{"compound": "Mg6NbGa12 intermetallic", "space_group": "R-3, no. 148", "method": "r2SCAN", "average Bader volume of Mg [Å³]": 6.7, "average Bader volume of Nb [Å³]": 16.8, "average Bader volume of Ga [Å³]": 23.4}
{"compound": "BaAg2ThBr8 (barium silver thorium bromide)", "space_group": "P-1, no. 2", "method": "r²SCAN+rVV10", "average Bader volume of Ag [Å³]": 23.0, "average Bader volume of Ba [Å³]": 29.0, "average Bader volume of Th [Å³]": 21.1, "average Bader volume of Br [Å³]": 38.1}
{"compound": "Ba2In3Sn2 intermetallic", "space_group": "C2/m, no. 12", "method": "r2SCAN", "average Bader volume of Ba [Å³]": 29.8, "average Bader volume of In [Å³]": 31.5, "average Bader volume of Sn [Å³]": 36.2}
{"compound": "Sr2H2Po", "space_group": "I4/mmm, no. 139", "method": "r2SCAN", "average Bader volume of Sr [Å³]": 20.0, "average Bader volume of H [Å³]": 13.2, "average Bader volume of Po [Å³]": 51.5}
{"compound": "MgNbOsAl intermetallic", "space_group": "F-43m, no. 216", "method": "r2SCAN", "average Bader volume of Mg [Å³]": 5.1, "average Bader volume of Nb [Å³]": 15.7, "average Bader volume of Os [Å³]": 32.5, "average Bader volume of Al [Å³]": 8.9}
{"compound": "Hf2AgZn6 intermetallic", "space_group": "P6/mmm, no. 191", "method": "r2SCAN", "average Bader volume of Hf [Å³]": 15.5, "average Bader volume of Ag [Å³]": 18.2, "average Bader volume of Zn [Å³]": 16.1}
{"compound": "MoPr2B2O9", "space_group": "P-1, no. 2", "method": "r2SCAN", "average Bader volume of Pr [Å³]": 16.7, "average Bader volume of Mo [Å³]": 10.6, "average Bader volume of B [Å³]": 1.5, "average Bader volume of O [Å³]": 14.9}
{"compound": "Ba3AgZn3 intermetallic", "space_group": "C2/m, no. 12", "method": "r2SCAN", "average Bader volume of Ba [Å³]": 33.2, "average Bader volume of Ag [Å³]": 31.6, "average Bader volume of Zn [Å³]": 32.3}
{"compound": "MgH10As4O16", "space_group": "P-1, no. 2", "method": "r²SCAN+rVV10", "average Bader volume of Mg [Å³]": 4.7, "average Bader volume of H [Å³]": 1.5, "average Bader volume of As [Å³]": 7.7, "average Bader volume of O [Å³]": 16.6}
{"compound": "PaRbSe2S", "space_group": "P4/mmm, no. 123", "method": "r²SCAN+rVV10", "average Bader volume of Rb [Å³]": 29.5, "average Bader volume of Pa [Å³]": 19.3, "average Bader volume of Se [Å³]": 37.5, "average Bader volume of S [Å³]": 33.0}
{"compound": "BaTaV2O8 (barium tantalum vanadium oxide)", "space_group": "P1, no. 1", "method": "r²SCAN+U", "average Bader volume of Ba [Å³]": 25.0, "average Bader volume of Ta [Å³]": 9.2, "average Bader volume of V [Å³]": 8.2, "average Bader volume of O [Å³]": 17.3}
{"compound": "C8H12FN7O3", "space_group": "P-1", "method": "r²SCAN+rVV10", "average Bader volume of C [Å³]": 7.1, "average Bader volume of H [Å³]": 3.1, "average Bader volume of O [Å³]": 17.0, "average Bader volume of N [Å³]": 14.8, "average Bader volume of F [Å³]": 16.2}
{"compound": "CaAg2PdF6", "space_group": "C2/m", "method": "r2SCAN", "average Bader volume of Ag [Å³]": 19.1, "average Bader volume of Ca [Å³]": 11.8, "average Bader volume of Pd [Å³]": 16.2, "average Bader volume of F [Å³]": 13.3}
{"compound": "BaCaHgSb2 (barium calcium mercury antimonide)", "space_group": "Cmc21, no. 36", "method": "r²SCAN+rVV10", "average Bader volume of Ba [Å³]": 30.2, "average Bader volume of Ca [Å³]": 15.0, "average Bader volume of Hg [Å³]": 29.7, "average Bader volume of Sb [Å³]": 44.0}
{"compound": "BaMg2NiGa intermetallic", "space_group": "P4/mmm, no. 123", "method": "r2SCAN", "average Bader volume of Ba [Å³]": 30.4, "average Bader volume of Mg [Å³]": 11.2, "average Bader volume of Ni [Å³]": 37.5, "average Bader volume of Ga [Å³]": 27.5}
{"compound": "rock-salt InSe", "space_group": "Fm-3m", "method": "r2SCAN", "average Bader volume of In [Å³]": 21.0, "average Bader volume of Se [Å³]": 29.3}